{"formula": "tetragonal AlMn3Zn2", "sg": "P4/mmm", "case": "(110) face, film thickness 5.8 Å", "xc": "GGA-PBE", "density of states N(E) averaged over approximately E_F ± 0.2 eV [states/eV per atom]": 0.744, "spin polarization ratio near the Fermi energy [%]": -30.69, "highest spin moment of any atom [μ_B]": 3.509}
{"formula": "orthorhombic Mo2W5", "sg": "Fmmm", "xc": "GGA-PBE", "density of states N(E) averaged over approximately E_F ± 0.2 eV [states/eV per atom]": 0.495}
{"formula": "trigonal Co2Fe", "sg": "P-3m1", "case": "(0001) face, film thickness 12.3 Å", "xc": "GGA-PBE", "density of states N(E) averaged over approximately E_F ± 0.2 eV [states/eV per atom]": 1.273, "spin polarization ratio near the Fermi energy [%]": -71.85, "highest spin moment of any atom [μ_B]": 2.493}
{"formula": "MnP-type nickel monosilicide", "sg": "Pnma", "xc": "DFT-LDA", "density of states N(E) averaged over approximately E_F ± 0.2 eV [states/eV per atom]": 0.240}
{"formula": "4Hc-tantalum(IV) selenide", "case": "two-dimensional (2D) nanosheet, 3-layer", "xc": "PBE+D3(BJ)", "density of states N(E) averaged over approximately E_F ± 0.2 eV [states/eV per atom]": 0.778}
{"formula": "Fe2Ni", "sg": "C2/m", "xc": "GGA-PBEsol", "density of states N(E) averaged over approximately E_F ± 0.2 eV [states/eV per atom]": 0.959, "spin polarization ratio near the Fermi energy [%]": -9.13, "highest spin moment of any atom [μ_B]": 2.444}
{"formula": "orthorhombic AlBiNiPd", "sg": "Pmn21", "case": "(100) face, film thickness 6.3 Å", "xc": "GGA-PBE", "density of states N(E) averaged over approximately E_F ± 0.2 eV [states/eV per atom]": 0.605}
{"formula": "cobalt metal", "case": "film with its surfaces parallel to the (001) planes, thickness ≈ 9 Å, Ru substituted for the outermost Co", "xc": "RPBE", "density of states N(E) averaged over approximately E_F ± 0.2 eV [states/eV per atom]": 1.388, "spin polarization ratio near the Fermi energy [%]": -33.11, "highest spin moment of any atom [μ_B]": 1.727}
{"formula": "PtPdS4", "sg": "P2/m", "xc": "PBE+D3(BJ)", "density of states N(E) averaged over approximately E_F ± 0.2 eV [states/eV per atom]": 0.217}
{"formula": "TeSe", "sg": "P4/mmm", "case": "(110) surface, 11.6 Å film", "xc": "GGA-PBE", "density of states N(E) averaged over approximately E_F ± 0.2 eV [states/eV per atom]": 0.557}
{"formula": "trigonal CCdSiTe", "sg": "P3m1", "xc": "GGA-PBE", "density of states N(E) averaged over approximately E_F ± 0.2 eV [states/eV per atom]": 0.249, "average electron speed at the Fermi level [10⁵ m/s]": 3.277}
{"formula": "tetragonal dimanganese arsenide", "case": "(001) face, film thickness 6.3 Å", "xc": "GGA-PBE", "remark": "doubtful", "density of states N(E) averaged over approximately E_F ± 0.2 eV [states/eV per atom]": 1.229, "spin polarization ratio near the Fermi energy [%]": -24.86, "highest spin moment of any atom [μ_B]": 3.185}
{"formula": "tetragonal BaIr2P2", "sg": "I4/mmm", "case": "(101) face, film thickness 7.5 Å", "xc": "GGA-PBEsol", "density of states N(E) averaged over approximately E_F ± 0.2 eV [states/eV per atom]": 0.261}
{"formula": "SnGe", "sg": "Pmma", "xc": "DFT-LDA", "density of states N(E) averaged over approximately E_F ± 0.2 eV [states/eV per atom]": 0.101}
{"formula": "Ge5Si3C2", "sg": "R3m", "case": "(11-20) surface, 7.2 Å film", "xc": "GGA-PBEsol", "density of states N(E) averaged over approximately E_F ± 0.2 eV [states/eV per atom]": 0.298}
{"formula": "tetragonal Ga2LiSc2", "sg": "P4/mbm", "case": "(100) face, film thickness 13.7 Å", "xc": "rev-vdW-DF2", "density of states N(E) averaged over approximately E_F ± 0.2 eV [states/eV per atom]": 0.993}